formula & space group & method & result \\
\hline
BaLa2O4 & C2/c & r²SCAN & 5p-projected electron count per Ba site in the occupied bands 5.9; VBM-referenced center of mass of the occupied Ba 5p partial DOS -11.01 eV; 5d-projected electron count per La site in the occupied bands 1.3; VBM-referenced center of mass of the occupied La 5d partial DOS -1.64 eV; 4f-projected electron count per La site in the occupied bands 0.2; VBM-referenced center of mass of the occupied La 4f partial DOS -0.85 eV \\
C14H14Br2O2Se & P-1 & r2SCAN+rVV10 shifted to the HSE06 gap & refractive index in the long-wavelength limit 1.97; high-frequency dielectric constant 3.90; RI at 589 nm 2.12; birefringence in the long-wavelength limit 0.265; birefringence at 589 nm 0.402; ν$_{d}$ 6.7 \\
HfAuIn2 & P4/mmm & r²SCAN & 5d-projected electron count per Hf site in the occupied bands 3.3; DOS-weighted average of E − E$_{F}$ over occupied Hf 5d states -2.23 eV; 5d-projected electron count per Au site in the occupied bands 9.6; DOS-weighted average of E − E$_{F}$ over occupied Au 5d states -4.96 eV; 5s-projected electron count per In site in the occupied bands 1.1; DOS-weighted average of E − E$_{F}$ over occupied In 5s states -6.19 eV \\
Na$_{4}$Ac$_{3}$NpS$_{8}$ & R-3m & r2SCAN+rVV10 & effective mass of electrons 0.56 m₀ \\
Sr$_{3}$Ni$_{2}$Cu$_{4}$P$_{6}$ & Immm & r²SCAN & wavelength of the reflectance dip 500 nm; dip reflectance 28 % \\
Cs$_{2}$PbF$_{5}$ & Immm & r²SCAN & density of states at the Fermi energy including spin-orbit interaction 0.14 per eV per atom \\
Mg(BF4)3 & P63/m & r2SCAN+rVV10 & atomic volume 11 Å³/atom \\
Cs$_{10}$AlO$_{5}$ & Pnnm & HSE & calculated band gap 0.0 eV \\